formula	symmetry	system	method	remark	result
homogeneous gas-phase protolytic reaction between B(CH3)3 and HBr producing BBr(CH3)2 and CH4	-	-	PBE0-D3(BJ)//ωB97X-D3(BJ)	-	heat of reaction ΔH at 298 K -88.9 kJ/mol
interstitial O near the interface of amorphous Al2O3 on amorphous InGaZn4O7	-	4.4 Å into the amorphous Al2O3 from interface 1, bonded to 3 Al at charge +2, bonded to 4 Al at charge -2	HISS	one site in one model; the defect moves or rebonds away from this site; the same calculation in HSE06 missed its lab check	Hubbard U of the defect level, U_eff, with q = -1 as the middle charge state -1.89 eV
a-InZnO (In:Zn = 1:2)	-	In atom (bonded to 5 O; 2.91 Å from the defect) at interstitial H (charge -1; as H on metal; nearest metals Zn at 1.7 Å, Zn at 1.8 Å, In at 2.9 Å, Zn at 3.0 Å and Zn at 3.2 Å)	r2SCAN	not checked against measurements; a learned potential made the glass; usually not the lowest form at this charge; without the cell's charged background, about 0.2 eV higher per unit of positive charge; with the core hole its sign may differ	initial-state In 1s core-level shift (CLS) from the mean In binding energy in the defect-free film 0.10 eV; initial-state ΔBE(In 1s) vs. the same atom without the defect 0.00 eV
amorphous Ga2O3	-	O atom (bonded to 4 Ga at 1.93 to 2.10 Å), defect-free, quenched sample 7	r²SCAN with semicore states	such values missed their lab check; a learned potential made the glass	C_Q(¹⁷O) -1.81 MHz
MnCl2(10-14) slab	-	reaction Mn(acnac)* + Cl* → Mn vacancy + MnCl(acnac)(g) (acnac = 4-iminopent-2-en-2-olate) at a top Mn atom (originally bonded to 5 Cl), 1.58 nm² cell	rev-vdW-DF2//r²SCAN+rVV10	not checked against measurements	energy cost of releasing the etch product from the surface into the gas phase 1.97 eV
Ge(111), with one H on each top Ge atom	-	etch step (*Ge)GeI3 + I(g) → *Ge• + GeI4(g) (I• breaking the last Ge-Ge back bond; once the site has reacted with 2 HI), 1.25 nm² cell	rev-vdW-DF2//r²SCAN+rVV10	not checked against measurements; its electronic state is in doubt; without the halogen atom's spin-orbit coupling	E_rxn, isolated reactants to isolated products -1.22 eV
diffusion of the interstitial N in bulk RhAl	-	-	PBEsol	the same calculation in r2SCAN missed its lab check	energy barrier for migration 0.12 eV
a-InZnO (In:Zn = 1:5)	-	O atom (bonded to 1 In and 3 Zn at 1.94 to 2.24 Å) (the lower in coupling of 2 such), defect-free, quenched sample 5	LAK on r²SCAN geometries	such values missed their lab check; a learned potential made the glass	C_Q(¹⁷O) -1.78 MHz
α-cristobalite SiO2(101) surface with 4.9 single silanol groups/nm²	-	reaction O-H* + W(NtBu)2(NMe2)2 → O-W(NtBu)(NHtBu)(NMe2)2* (addition across a double bond), 1.63 nm² cell	rev-vdW-DF2//r²SCAN+rVV10	not checked against measurements	barrier height ΔE‡ referenced to the adsorbed reactant state 0.30 eV; energy of the transition state with respect to the infinitely separated reactants -0.75 eV; activation energy of the backward reaction 0.57 eV; maximum cumulative rise in energy from any state to a later one on the reaction profile, net of any dips 0.30 eV
interstitial Rh in amorphous TiSi2O6	-	Fermi level at mid-gap	r2SCAN	not checked against measurements; a learned potential made the glass	charge state with the lowest formation energy 1 e
Ni3Si	Pm-3m	Fe on Si's site	optB86b-vdW on r²SCAN geometries	not checked against measurements	defect formation energy of dissolved Fe, chemical potentials fixed by bulk Fe and bulk Si 1.90 eV
hexagonal TiSi2	P6_222	C40 structure, in shear on (0001) along [01-10], other stresses relaxed	r2SCAN	-	effective elastic constant of the slowest sound wave at shear strain γ = 23.5% 9.4 GPa
amorphous In-Ga-Zn-O (In:Ga:Zn = 5:1:6)	-	O atom (bonded to 3 In and 1 Zn at 1.99 to 2.20 Å), defect-free, quenched sample 6	LAK on r²SCAN geometries	such values missed their lab check; a learned potential made the glass	C_Q(¹⁷O) 3.02 MHz
RhSi	Pnma	Ni migration by the vacancy mechanism, on Si's site, paired with a vacancy of Si, axes b < a < c	PBEsol on r²SCAN geometries	the same calculation in r2SCAN missed its lab check	activation energy for diffusion with a frozen-in vacancy concentration 0.26 eV
reaction of adsorbed RhCl(PF3)2 with adsorbed Al to give adsorbed Rh(PF3)2 and adsorbed AlCl on Rh(211) pre-covered with 5.6 Al atoms per nm²	-	1.78 nm² cell	harmonic transition-state theory on optB88-vdW//rev-vdW-DF2	the same calculation in rev-vdW-DF2 missed its lab check on clean surfaces' barriers; an adsorbed state may be short-lived; it may split as it lands; may be too fast, as any rise to the separated fragments isn't counted	log10 k_fwd (s⁻¹ per site, unit coverages) at 200 °C 13.0; log10 k_fwd (s⁻¹ per site, unit coverages) at 300 °C 13.0; log10 k_fwd (s⁻¹ per site, unit coverages) at 400 °C 12.9
zinc-blende GaP	F-43m	Si on Ga's site next to Te on P's site, in its lowest form at each charge	DD-r²SCAN	the pair may not be bound; not checked against measurements	Ω_rel for q = +2 with EF at the valence-band maximum 14.9 Å³; relaxation volume in charge state +2 with the Fermi level at the conduction band minimum 9.2 Å³; biaxial strain coefficient of the formation energy ((001) plane, tensile strain positive) in charge state +2, Fermi energy at the valence-band maximum -97 meV/%; strain sensitivity of the defect formation energy under [110] uniaxial tensile stress, signed minimum over orientations (q = +2, Fermi level at VBM) -51 meV/%; formation energy change per unit tensile strain under [110] uniaxial stress, highest value over orientations, q = +2, EF at the valence band maximum -44 meV/%
the gas-phase oxidative addition Ir(C2H4)Cp + HBr → IrH(C2H4)CpBr	-	-	PBE0-D3(BJ)//ωB97X-D3(BJ)	the same calculation in ωB97M-V missed its lab check on transition metals' reaction enthalpies	heat of reaction ΔH at 298 K -212.3 kJ/mol
RuTi	Pm-3m	Fe migration by the vacancy mechanism, on Ti's site, paired with a vacancy of Ti, rich limits set by the pure elements or spontaneous vacancies, ignoring other compounds	PBEsol on r²SCAN geometries	the same calculation in r2SCAN missed its lab check; an upper bound; diffusion in real samples may be far faster	activation energy of diffusion with equilibrium vacancies, Ru-rich 4.98 eV; activation energy of diffusion with equilibrium vacancies, Ti-rich 6.49 eV
tetragonal AlTiN2	I4_1/amd	V_N-mediated Pd_N diffusion, an ordered alloy	PBEsol on r²SCAN geometries	not checked against measurements; activation energies built on it missed their lab check	Em in the (001) plane 3.52 eV; upper bound on the 3D migration barrier 3.77 eV; highest transition-state energy among the impurity hops, referenced to the ground-state impurity–vacancy complex 1.32 eV
wurtzite GaN	P6_3mc	Fe–Ge defect pair (Fe_Ga–Ge_Ga), charge 0, spin 2, about C1 symmetry, nucleus: Ga with 4 N at 1.90 to 2.00 Å, 3.17 Å from the atom with the most spin	HSE06	the isotropic part lacks core polarization	smallest-magnitude principal value of the ⁶⁹Ga hyperfine tensor 7.00 MHz; ⁶⁹Ga A-tensor eigenvalue of intermediate magnitude 7.91 MHz; ⁶⁹Ga principal hyperfine coupling constant (largest in magnitude) 9.11 MHz
amorphous In-Ga oxide (In:Ga = 1:2)	-	In atom (neighbours O at 2.02, 2.07, 2.10, 2.20 and 2.30 Å; nearest metal Ga at 3.01 Å; 2.72 Å from the defect) at an O vacancy (charge +2; the missing O was bonded to 3 In and 1 Ga; nearest metals Ga at 2.3 Å, In at 2.3 Å, In at 2.4 Å, In at 2.7 Å and Ga at 2.9 Å)	r2SCAN	not checked against measurements; a learned potential made the glass; without the cell's charged background, about 0.2 eV higher per unit of positive charge; with the core hole its sign may differ	initial-state In 1s core-level shift (CLS) from the mean In binding energy in the defect-free film 0.09 eV; initial-state ΔBE(In 1s) vs. the same atom without the defect 0.20 eV
aminated monoclinic HfO2(001) with bridging NH2 at 3.8 per nm² and bridging OH at 3.8 per nm²	-	etch step *Hf + *OH + HF(g) → *Hf-F + H2O(g) (HF turning OH into H2O), 1.06 nm² cell	ωB97M-V//r²SCAN+rVV10	not checked against measurements; other bonds change too; the path doesn't form the gaseous product; the surface is metastable, as it has a lower form	ETS − E_products(ads) 0.42 eV
c-Si	-	As–As defect pair (As_Si–As_Si), net spin 0 μB at charge +2 and 1 μB at charge +1	HISS	the pair isn't bound at some charges; from an extrapolated curve; such barriers missed their lab check, and real ones can be far lower	classical activation energy for electron capture at charge +2, from the CC diagram 0.49 eV
β-Si3N4(0001) terminated with 6.0 NH2 and 6.0 NH groups per nm²	-	reaction N-SiH(NMe2)2* + N → N-SiH(NMe2)(NMeCH2)* + NH (hydrogen abstraction by a radical; following N-H* + SiH(NMe2)3 → N-SiH(NMe2)2* + HNMe2; the grafted Si is bonded to one NH of the surface), 1.50 nm² cell	RPBE//r²SCAN+rVV10	not checked against measurements; no other adsorption site was searched	reactant adsorption energy (negative if bound) 0.06 eV